Simulation summary

With HSE06, we obtain for the (100) face of In2Te (Cmcm) (film 6.5 angstroms in thickness) a density of states within about 0.2 eV of the Fermi level of 0.295 states/eV per atom.